{"formula": "B2CrMg2MnY4", "sg": "I4/mmm", "xc": "LDA", "density of states within about 0.4 eV of the Fermi level [states/eV per atom]": 0.871, "spin polarisation near the Fermi level [%]": -28.27, "largest spin moment on one atom [μB]": 2.575}
{"formula": "PdCuIn4", "sg": "I422", "case": "neutral N interstitial, 24-atom cell", "xc": "WC", "remark": "doubtful", "density of states within about 0.4 eV of the Fermi level [states/eV per atom]": 0.344}
{"formula": "TiAl3-type InPd3", "sg": "I4/mmm", "case": "Cd at the In position, 1 in 8", "xc": "HSE06", "density of states within about 0.4 eV of the Fermi level [states/eV per atom]": 0.303}
{"formula": "CrFe4Ir", "sg": "F-43m", "case": "Pt at the Ir position, 1 in 4", "xc": "r2SCAN", "density of states within about 0.4 eV of the Fermi level [states/eV per atom]": 0.830, "spin polarisation near the Fermi level [%]": 35.38, "net spin moment of the cell [μB]": 61.46, "largest spin moment on one atom [μB]": 3.272}
{"formula": "RhTa5", "sg": "Cmmm", "case": "neutral Ta-site vacancy (next to 4 Rh and 4 Ta), 36-atom cell", "xc": "r2SCAN", "density of states within about 0.4 eV of the Fermi level [states/eV per atom]": 0.829}
{"formula": "Pd2BiO4", "sg": "P-1", "case": "Pb substituting for Pd (site 3 of 4), 1 in 8", "xc": "r2SCAN+SOC", "density of states within about 0.4 eV of the Fermi level [states/eV per atom]": 0.164}
{"formula": "Au2BaLaZn2", "sg": "P-3m1", "case": "Al at the Zn position, 1 in 8", "xc": "optPBE-vdW", "density of states within about 0.4 eV of the Fermi level [states/eV per atom]": 0.750}
{"formula": "Au5Y", "sg": "F-43m", "xc": "TM", "density of states within about 0.4 eV of the Fermi level [states/eV per atom]": 0.488}
{"formula": "VMo3Ru12", "sg": "Imm2", "xc": "r2SCAN", "density of states within about 0.4 eV of the Fermi level [states/eV per atom]": 1.037, "shear modulus (Hill average) [GPa]": 160.3, "Young's modulus (Hill average) [GPa]": 411.0, "highest zone-centre vibration of the computed cell [cm⁻¹]": 242.5, "energy of mixing from VRu3 and MoRu3 in the P63/mmc structure [meV/atom]": 7.588, "Poisson's ratio (Hill average)": 0.282}
{"formula": "ZrNbSi2As2", "sg": "P4mm", "case": "Ti substituting for Zr, 1 in 4", "xc": "r2SCAN", "density of states within about 0.4 eV of the Fermi level [states/eV per atom]": 0.273}
{"formula": "In3La3Rh2", "sg": "P-62m", "xc": "HSE06", "density of states within about 0.4 eV of the Fermi level [states/eV per atom]": 0.585, "shear modulus (Hill average) [GPa]": 25.73, "Young's modulus (Hill average) [GPa]": 68.78, "elastic constant C11 [GPa]": 101.4, "elastic constant C12 [GPa]": 55.67, "elastic constant C13 [GPa]": 57.21}
{"formula": "Zr4S2Se5Te", "sg": "P3m1", "case": "As substituting for S (site 1 of 2), 1 in 6", "xc": "N12", "density of states within about 0.4 eV of the Fermi level [states/eV per atom]": 0.251}
{"formula": "AgSc3Zn8", "sg": "P3m1", "xc": "LDA", "density of states within about 0.4 eV of the Fermi level [states/eV per atom]": 0.612}
{"formula": "O6Ta2Ti", "sg": "P4_2/mnm", "xc": "TM", "density of states within about 0.4 eV of the Fermi level [states/eV per atom]": 0.454, "spin polarisation near the Fermi level [%]": 20.42, "largest spin moment on one atom [μB]": 0.907}
{"formula": "RuTi2Zn", "sg": "P4/mmm", "case": "Ga at the Zn position, 1 in 8", "xc": "r2SCAN", "density of states within about 0.4 eV of the Fermi level [states/eV per atom]": 0.493}
{"formula": "Ti2WMoS8", "sg": "Imm2", "case": "neutral H interstitial, 24-atom cell", "xc": "optB88-vdW", "remark": "doubtful: the average over energy may be far from the value at the Fermi level itself, and can even change the other way", "density of states within about 0.4 eV of the Fermi level [states/eV per atom]": 0.275}
{"formula": "Nb5Au2", "sg": "I4/mmm", "xc": "HISS", "density of states within about 0.4 eV of the Fermi level [states/eV per atom]": 0.708}
{"formula": "NbPtSi", "sg": "Pnma", "case": "Ta at the Nb position, 1 in 8", "xc": "r2SCAN", "density of states within about 0.4 eV of the Fermi level [states/eV per atom]": 0.518}
{"formula": "Ti3Sn", "sg": "Pm-3m", "case": "Sc substituting for Ti, 16.7% Sc", "xc": "optPBE-vdW", "density of states within about 0.4 eV of the Fermi level [states/eV per atom]": 1.507}
{"formula": "Al9Ga13In2N15P9", "sg": "P31m", "case": "far pair", "xc": "LDA", "density of states within about 0.4 eV of the Fermi level [states/eV per atom]": 0.074}
{"formula": "Rh3W2Zn", "sg": "P4/mmm", "case": "neutral antisite Zn on the Rh sublattice (next to 4 Rh, 4 W and 4 Zn), 24-atom cell", "xc": "LDA", "density of states within about 0.4 eV of the Fermi level [states/eV per atom]": 0.516}
{"formula": "La2Zn3Ga4Sn", "sg": "C222", "case": "Al substituting for Ga (site 2 of 3), 1 in 12", "xc": "PBEsol", "density of states within about 0.4 eV of the Fermi level [states/eV per atom]": 0.315}
{"formula": "HfN2Zr3", "sg": "Amm2", "case": "C at the N position (next to 1 Hf and 5 Zr), 1 in 8", "xc": "HSE06", "density of states within about 0.4 eV of the Fermi level [states/eV per atom]": 0.355}
{"formula": "Hf2Se10Sn2Ta", "sg": "C2/m", "case": "neutral Se-site vacancy (next to 2 Hf and 1 Sn), 45-atom cell", "xc": "r2SCAN", "remark": "doubtful: the cells may differ in a second way, such as a distortion that only some of them made, so their differences needn't come from the stated change", "density of states within about 0.4 eV of the Fermi level [states/eV per atom]": 0.208}
{"formula": "CGeHfZr", "sg": "P-6m2", "xc": "HSE06", "density of states within about 0.4 eV of the Fermi level [states/eV per atom]": 0.307}
{"formula": "Al", "sg": "Immm", "case": "Nb substituting for Al, 1 in 48", "xc": "r2SCAN", "density of states within about 0.4 eV of the Fermi level [states/eV per atom]": 0.397}
{"formula": "alpha-Cu3O8V2", "sg": "P-1", "case": "P at the O position (site 2 of 4), 1 in 16", "xc": "LDA", "density of states within about 0.4 eV of the Fermi level [states/eV per atom]": 0.365, "spin polarisation near the Fermi level [%]": -10.10, "net spin moment of the cell [μB]": 1.282, "largest spin moment on one atom [μB]": 0.333}
{"formula": "AlPd2Sr", "sg": "R-3m", "case": "Ca at the Sr position, 1 in 8", "xc": "PBEsol", "density of states within about 0.4 eV of the Fermi level [states/eV per atom]": 0.443}
{"formula": "CCeCr2Si2", "sg": "P4/mmm", "xc": "LDA", "density of states within about 0.4 eV of the Fermi level [states/eV per atom]": 1.345}
{"formula": "As2Ni5", "sg": "C2/c", "case": "neutral Ni-site vacancy (11-fold site), 28-atom cell", "xc": "PBEsol", "density of states within about 0.4 eV of the Fermi level [states/eV per atom]": 0.664}
{"formula": "NiRh3Zn4", "sg": "P4/mmm", "case": "Ag at the Rh position (8-fold site), 1 in 12", "xc": "TM", "remark": "doubtful", "density of states within about 0.4 eV of the Fermi level [states/eV per atom]": 0.524}
{"formula": "AlLa9Sn2", "sg": "P4/mmm", "case": "neutral antisite Al on the Sn sublattice, 24-atom cell", "xc": "PBEsol", "density of states within about 0.4 eV of the Fermi level [states/eV per atom]": 1.172}